Task: estimate the GGA-PBEsol result for BaAuSn [P6̄m2, hexagonal].
Answer: elastic stiffness constant C13 36.89 GPa, elastic stiffness constant C33 31.98 GPa, elastic stiffness constant C44 24.78 GPa, Poisson's ratio (Hill) 0.301, speed of sound (longitudinal, polycrystalline) 2.810 km s⁻¹ and transverse wave speed c_T in a polycrystalline solid 1.498 km s⁻¹

Q: What does HSE give for RbBiIn2Cl6 [R3]?
A: The elastic stiffness constant C13 is 8.92 GPa, the elastic stiffness constant C33 is 11.55 GPa, the elastic stiffness constant C44 is 4.25 GPa, the Poisson's ratio (Hill) is 0.421, the speed of sound (longitudinal, polycrystalline) is 2.076 km s⁻¹ and the transverse wave speed c_T in a polycrystalline solid is 0.765 km s⁻¹.